DFT results

Formula; Space group; Theory; net magnetic moment μ [Bohr magnetons per atom]
IrCo4Ni; P3m1, #156; GGA-PBEsol; 1.2